When an In atom (with a share of the trapped electrons; neighbours O at 2.04, 2.20, 2.23 and 2.37 Å; nearest metal Zn at 2.94 Å; 2.05 Å from the defect) at an O vacancy holding one H (charge -1; as H on metal; the missing O was bonded to 3 In and 1 Zn; nearest metals In at 1.7 Å, Zn at 1.7 Å, In at 2.1 Å, In at 2.5 Å and Ga at 3.6 Å) in am-InGaZnO4 is calculated with LAK ΔSCF on r²SCAN geometries (remark: not checked against measurements; a learned potential made the glass; it may ionize in a larger cell; metals trap two of the electrons, and in HSE06 such forms are almost never as stable as charge +1; without the cell's charged background, about 0.2 eV higher per unit of positive charge), the In 3d core-level binding energy shift relative to the In average in the defect-free film is -0.81 eV.